Ge₃Si (Imm2) | HSE | calculated E_g^dir 0.699 eV
orthorhombic caesium lead bromide (010) (Pnma), slab thickness = 4.5 Å | PET-MAD-S 1.6 (machine-learned potential) | E_surf 0.1 J m⁻²
PdNi3 (P21/m), (010) surface, 7.2 Å film | GGA-PBEsol | mean NN distance 2.412 Å | film thickness t from the outermost nuclear positions 5.559 Å | shortest nearest-neighbor distance 2.371 Å
C₄GeSi₆Sn (P1) | GGA-PBEsol | mass density 4.176 g/cm^3 | mean NN distance 1.999 Å | a 3.155 Å | unit-cell edge length b 5.655 Å | cell length c 9.224 Å | average nearest-neighbor distance around Ge (CN = 4) 2.369 Å
C₂NTa₆ (P312), boron replacing carbon (BC) (site 1 of 2), 1/6 substitution | GGA-PBEsol | ΔE_sub 0.8 eV
PdS₄Se₂Ta₂ (C2/m), 2D slab, number of layers: 1 | PBE+D3(BJ) | calculated E_gap 0.0 eV
HfZrO₄ (hafnium zirconate) (P2₁/m), (010) surface plane, slab thickness = 7.2 Å | GGA-PBE | mean NN distance 2.018 Å | film thickness t from the outermost nuclear positions 5.681 Å | shortest nearest-neighbor distance 2.000 Å
Fe₂NiRu (110) (P4/mmm), slab thickness = 4.2 Å | r²SCAN | DOS within ~0.2 eV of E_F 0.789 states/eV per atom | DOS spin polarization near E_F -35.16 % | maximum atom-resolved spin moment 3.260 μB
AsP, 2D slab | LDA | ionization energy 4.5 eV
PtTe (R3̄m), neutral interstitial oxygen (Oᵢ), supercell of 28 atoms | r²SCAN+rVV10 | maximum host-atom displacement Δr_max 0.330 Å
HfSiO₄ (hafnium(IV) silicate) (I4₁/amd), (110) surface plane, slab thickness = 9.3 Å | LDA | E_surf 1.8 J m⁻²
SnGeSi4N8 (R3m) | GFN1-xTB (tight binding) | calculated width of the largest electronic gap close to E_F 2.846 eV | calculated energy separation between the highest filled and lowest empty states 2.846 eV
LuIn2GaO6 (R3), neutral Lu interstitial, 40-atom cell, from the pure elements | MACE-MPA-0 (machine-learned potential) | formation energy -0.7 eV
GeSn (R3̄m) | GGA-PBE | heat of formation 0.0 eV/atom
SSeW (P3m1), 2D slab, 4 layers thick | PBE+D3(BJ) (remark: doubtful) | E_vac − E_F 4.4 eV
Co₃IrNi₂ (101̄0) (P3̄m1), slab thickness = 6.6 Å | GGA-PBEsol | E_surf 2.7 J m⁻²
AsGaSc₂Ta₂ (110) (F222), slab thickness = 6.8 Å | r²SCAN+D3(BJ) | calculated E_gap 0.0 eV
L12 Au₃Pt | r²SCAN (remark: doubtful) | avg. Fermi velocity v_F 7.396 10⁵ m/s
HfGeO₄ (hafnium germanate) (Cmmm), neutral hafnium vacancy (VHf), supercell of 48 atoms | GGA-PBE | mean radial displacement of the defect's first coordination shell (positive outward) 0.118 Å | maximum host-atom displacement Δr_max 0.252 Å
GeN₂OTi (P2₁) | GGA-PBEsol | heat of formation -1.3 eV/atom
Ag3PS3 (R3c) | GGA-PBEsol | hole effective mass (harmonic mean over directions) 0.518 m0
C₂GeSi₂Sn (P3m1) | GGA-PBEsol | bulk modulus B 118 GPa
BiInSe₃ (R3m), 2D slab, number of layers: 1 | LDA | conduction-band effective mass 0.14 m0
Lu (lutecium) (P6₃/mmc), (0001) surface plane, slab thickness = 8.0 Å | GGA-PBEsol | mean NN distance 3.297 Å | film thickness t from the outermost nuclear positions 5.258 Å | shortest nearest-neighbor distance 3.297 Å
Al₂AsSb (112̄0) (P3m1), slab thickness = 8.4 Å | r²SCAN | mean NN distance 2.484 Å | film thickness t from the outermost nuclear positions 7.179 Å | shortest nearest-neighbor distance 2.405 Å
MoSi2-type Au2Al (I4/mmm), (110) surface, 9.4 Å film | LDA | calculated E_gap 0.0 eV; vs lab value: bulk Au2Al (phase not stated): band gap = 0 eV (metallic, no gap)
rock salt rubidium fluoride (001) (Fm3̄m), slab thickness = 14.4 Å | GGA-PBE | mean NN distance 2.840 Å | film thickness t from the outermost nuclear positions 11.49 Å | shortest nearest-neighbor distance 2.819 Å
Si₂TiZr (100) (Pmn2₁), slab thickness = 3.7 Å | r²SCAN (remark: doubtful: it includes the strain energy of another functional's geometry) | E_surf 2.0 J m⁻²
GeO₄Si (010) (Cmmm), slab thickness = 12.3 Å | r²SCAN | calculated E_g^dir 3.180 eV
Ga₃InSb₄ (Amm2) | r²SCAN+D3(BJ)-ATM | calculated energy separation between the highest filled and lowest empty states 0.062 eV
NaFeAs (P4/nmm) | GGA-PBEsol | a 3.869 Å | cell length c 6.858 Å; vs lab value: a = 3.949, c = 7.04 Å (anti-PbFCl structure, Na-deficient)
Al₂GaN₃ (100) (Cmc2₁), slab thickness = 9.4 Å | RPBE (remark: doubtful: it includes the strain energy of another functional's geometry) | E_surf 2.3 J m⁻²